Calculated properties

BLYP gives Br_S (5-fold site) in Mn₂SnS₄ [Cmmm] (1 out of 16) (remark: doubtful: it includes the strain energy of another functional's geometry) a substitution energy of -0.1 eV. PBEsol+SOC gives the (110) surface of MnCu2In [Fm-3m] (8.6 Å film) a net magnetization of 1.0 μ_B/atom. PBEsol+D3(BJ) gives a (110)-oriented surface of Rb₂LiAlH₆ [Fm-3m] (11.3 Å slab) (remark: doubtful: it includes the strain energy of another functional's geometry) an E_surf of 0.6 J/m^2. PBEsol predicts that a (11-20)-oriented surface of VMo₃Ga₂C₂ [P3m1] (6.0 Å slab) has an E_surf of 2.7 J/m^2. r2SCAN predicts that AuNiBi [F-43m] has a density of electronic states g(E) within roughly 0.4 eV on either side of the Fermi level of 0.485 states/eV per atom. r²SCAN+D3(BJ) gives neutral Snᵢ in TiSnTaS₆ [Cm] (27-atom cell, chemical potentials of the pure elements) a formation energy of 1.0 eV. r²SCAN+D3(BJ) predicts that Ta₂MoAlN₂ [P4/nmm] has a density of electronic states g(E) within roughly 0.4 eV on either side of the Fermi level of 0.289 states/eV per atom. r2SCAN predicts that a neutral Mn vacancy in Nb5Mn [P4/mmm] (24-atom cell, Nb-rich) has a formation energy of 2.3 eV. r2SCAN gives Ca₃Cu₇MgZn [R3m] a mass density of 5.383 g/cm^3, a nearest-neighbor distance averaged over all atoms of 2.675 Å, a unit cell dimension a of 5.264 Å, a lattice parameter c of 25.25 Å, a mean interatomic distance between zinc and its 6 nearest neighbouring atoms of 2.590 Å and a mean interatomic distance between magnesium and its 6 nearest neighbouring atoms of 2.624 Å. HSE06@PBE gives CdPbHg₂Zn₂S₆ [P1] a calculated band gap of 1.5 eV. PBEsol gives a (100)-oriented surface of Na₂SrCoO₄ [I-4] (11.4 Å slab) an E_surf of 0.8 J/m^2. PBEsol predicts that Ba2Pt8As [Cm] has a density of electronic states g(E) within roughly 0.4 eV on either side of the Fermi level of 0.520 states/eV per atom.